Calculated properties

Formula  Space group  Case  Method  Result
rhombohedral GeSbSe3  R-3, no. 148  +1% strain along [1-100], no Poisson relaxation  LDA  energy difference ΔE with respect to the unstrained lattice 0.537 meV atom⁻¹; axial stress under uniaxial loading (tensile positive) 0.791 GPa
rhombohedral Zn3Mg2STe4  R3m, no. 160  +1.5% biaxial (11-20) strain at constant perpendicular cell length  PBEsol  energy difference ΔE with respect to the unstrained lattice 4.197 meV atom⁻¹; average in-plane stress (tensile positive) 1.564 GPa